Calculations on PdNi3Si4 [Pm] with SevenNet-l3i5 (machine-learned potential) yield a GH of 43.38 GPa, a Hill-averaged Young's modulus of 119.5 GPa, a Poisson's ratio from the Hill-averaged bulk and shear moduli of 0.378, a longitudinal wave speed cL in a polycrystal of 5.892 km s⁻¹, an aggregate shear-wave velocity VS of 2.612 km s⁻¹ and a Debye temperature from elastic wave velocities of 374.3 K.

With vdW-DF, we obtain for Ta2Nb4C3N3 [P3m1, #156] a formation enthalpy of -0.95 eV/atom.

In the lab, unstrained PbF2 (fluorite, Fm-3m) shows a static permittivity of 29 (single crystal, 298 K). With BLYP, we obtain for PbF2 [Fm-3m, #225] (under biaxial strain of +3% in the (111) plane) an ε(0) of 58.8.

With DFT-PBEsol, we obtain for InYTeSe [Ima2, #46] a cell volume per atom of 27.0 Å³ per atom.

With DFT-PBE, we obtain for GaGe3 [Fm-3m, #225] a formation enthalpy of 0.27 eV/atom.

Calculations on GeSi6C [Pm, #6] (+1.6% uniaxial strain parallel to [010]) with MACE-MPA-0 (machine-learned potential) yield a ΔE vs. the undeformed cell of 1.211 meV/atom and a uniaxial stress σ (positive in tension) of 1.397 GPa.

With PBE0@PBE, we obtain for Y2AlN3 [P63mc, #186] a computed bandgap of 3.48 eV.

With MACE-MPA-0 (machine-learned potential), we obtain for SnGe [R3m] (+0.8% biaxial strain in the (0001) plane) a cell volume per atom of 29.5 Å³ per atom.